Calculated properties

DFT-LDA gives ZrV2Ga4(101) (I4/mmm, No. 139) (film 4.0 angstroms in thickness) a work function of 4.84 eV.
DFT (r2SCAN) gives Al at the Co position (site 2 of 3) in La2Co3RuGe4 (C222, No. 21) (substitution level 1/9) (remark: doubtful) a net spin moment of the cell of 4.39 μB.
r2SCAN+rVV10 gives a neutral C interstitial in WPtAl (I-4m2, No. 119) (24-atom host supercell, chemical potentials taken from the elemental phases) (remark: doubtful: it includes the strain energy of another functional's geometry) a formation energy of 1.24 eV.
hybrid DFT (HSE06) gives P at the Te position (next to 2 V and 1 Zr) in a sheet of Zr2VS4Te2 (substitution level 1/6) (remark: doubtful: it includes the strain energy of another functional's geometry) a substitution energy of 1.64 eV.